- low-density non-crystalline InGaZnO4 (mass density 4.75 g/cm³), O atom (bonded to 3 In at 2.03 to 2.13 Å), pristine, quenched model 2: HSE06 on r2SCAN geometries (remark: such values missed their lab check; a learned potential made the glass) quadrupole coupling C_Q of ¹⁷O 6.10 MHz